* OH-terminated amorphous SiO2 (4.1 OH nm⁻²), reaction [C5H9O2]* + HfCp(NMe2)3 → NMe2* + [C5H9O2]Hf(C5H5)(NMe2)2 (HfCp(NMe2)3 = (cyclopentadienyl)tris(dimethylamido)hafnium) at a full inhibitor layer of pivalic acid (bound by tBuCOOH + OH* → C5H9O2* + H2O; 2.8 per nm²), less one molecule per cell,, 1.45 nm² supercell: ωB97M-V//r2SCAN+rVV10 (remark: not checked against measurements; one patch of a glass that a learned potential made; the slab has a lower form) reaction energy (from the separated reactants to the adsorbed products) -1.87 eV, reaction energy (from the separated reactants to the separated products) -0.60 eV
* CHNH* ⟶ CNH* + H* at the Ni-terminated (100) facet of δ-phase Ni2Si (lattice constants b < a < c): RPBE//rev-vdW-DF2 (remark: not checked against measurements) reaction energy (each species adsorbed separately) 0.35 eV
* elementary step MoO2Cl2* + * → MoO2Cl* + Cl* on Mo(111): rev-vdW-DF2 (remark: this method puts whole depositions too far uphill) reaction energy (each species adsorbed separately) -0.64 eV
* hydrogenated amorphous silicon carbide (SiC:H) with 42% H (modelled as Si40C44H60), reaction Si-H + HCl → Si-Cl + H2 of one molecule with one Si-H bond, at one 1.48 Å bond picked as typical, with the attacked Si bonded to H at 1.48, C at 1.85, C at 1.87 and C at 1.89 Å, and the leaving H to 1 Si: r2SCAN on r2SCAN+rVV10 geometries (remark: the same calculation in r2SCAN+rVV10 missed its lab check on reaction energies; the glass is a bond-switching model) reaction energy (from the free gas and the empty glass, with the by-product removed to the gas, negative if favourable) -0.36 eV
* elementary step TaCl2* + * → TaCl* + Cl* on Al3Ta(110) with Al termination: optB88-vdW//rev-vdW-DF2 (remark: this method puts whole depositions too far uphill) reaction energy (each species adsorbed separately) 0.38 eV
* the reaction chain-C6* → CCCCC* + C* on Ru(0001), chain-C6: a chain of bare carbon atoms: optB88-vdW//rev-vdW-DF2 (remark: not checked against measurements) reaction energy (each species adsorbed separately) -0.49 eV
* dissociation of adsorbed SiH3OC(CH3)(CHC(CH3)(O)) into acac* and SiH3* on Rh(211), acac: acetylacetonate: r2SCAN+rVV10//rev-vdW-DF2 (remark: not checked against measurements; a lower, chelated state may have been missed; a bond is so stretched that an adsorbate may be little more than its pieces; the slab's lower magnetic state isn't used) reaction energy (each species adsorbed separately) -1.94 eV
* H transfer from adsorbed (CH3)3CNH to the Mo/Si-terminated tetragonal MoSi2(110) surface to give (CH3)3CN* and H*: optB88-vdW//rev-vdW-DF2 (remark: not checked against measurements) reaction energy (each species adsorbed separately) -0.67 eV
* reaction SiH3Cl* → SiH2Cl* + H* on Si-terminated ZrSi2(021) (axes c < a < b): r2SCAN+rVV10//rev-vdW-DF2 (remark: not checked against measurements) reaction energy (each species adsorbed separately) -1.41 eV
* bare Cu(111) surface, reaction Cu(hfac)2 → Cu(hfac)* + hfac* (Cu(hfac)2 = bis(hexafluoroacetylacetonato)copper), 1.48 nm² supercell: RPBE//r2SCAN+rVV10 (remark: not checked against measurements) reaction energy (from the separated reactants to the adsorbed products, with the surface annealed) 0.56 eV
* OH-terminated amorphous HfO2 (6.7 OH nm⁻²), reaction O-H* + HfCl4 → O-HfCl3* + HCl at a full inhibitor layer of trimethoxy(phenyl)silane (bound by SiPh(OMe)3 + H* → SiC8H11O2* + CH4O; 2.5 per nm²), 1.19 nm² supercell: r2SCAN+rVV10 (remark: not checked against measurements; one patch of a glass that a learned potential made; other bonds change too) reaction energy (from the separated reactants to the adsorbed products) 0.16 eV, reaction energy (from the separated reactants to the separated products) 0.29 eV
* elementary step CH3OH* + * → CH3O* + H* on RuAl(100) with Al termination: rev-vdW-DF2 (remark: not checked against measurements) reaction energy (each species adsorbed separately) -0.94 eV
* W(110) with a (2×1) overlayer of 0.5 ML O in threefold hollow sites, reaction HfCl4 → HfCl3* + Cl*, 1.13 nm² supercell: rev-vdW-DF2//r2SCAN+rVV10 (remark: not checked against measurements) reaction energy (from the separated reactants to the adsorbed products) -1.89 eV
* a-SrTiO3, reaction Ti-O + H2O → Ti-OH + H-O of one molecule with one Ti-O bond, for cleavage of one 1.96 Å bond chosen for its low final-state energy, with attack on Ti bound to 5 O and the leaving O bridging 2 Ti and 1 Sr at 103° and 121° to the cleaved bond: r2SCAN+rVV10 (remark: this method missed its lab check on reaction energies; a learned potential made the glass; other bonds change too; the search is unsure in glasses with a metal; the attacked bond doesn't fully break) reaction energy (from the free gas and the empty glass, negative if favourable) -1.39 eV
* a-ZrO2, reaction Zr-O + HCl → Zr-Cl + H-O of one molecule with one Zr-O bond, lowest of all such bonds tested: r2SCAN+rVV10 (remark: this method missed its lab check on reaction energies; a learned potential made the glass; the search is unsure in glasses with a metal; includes a lasting rearrangement of the glass) reaction energy (from the free gas and the empty glass, negative if favourable) -0.75 eV
* bare Si0.5Ge0.5(100), with buckled dimers (p(2×2)), reaction SiHCl3 → SiHCl2* + Cl*, 1.22 nm² cell: optB88-vdW//r2SCAN+rVV10 (remark: not checked against measurements; one random arrangement of the alloy) reaction energy (from the separated reactants to the adsorbed products) -1.95 eV